First-principles data

We ran DFT (r2SCAN) on RuGa3 [P42/mnm] and found that its bulk modulus is 123 GPa.
We ran r2SCAN+rVV10 on Ni2Ir [Immm] and found that its bulk modulus is 259 GPa.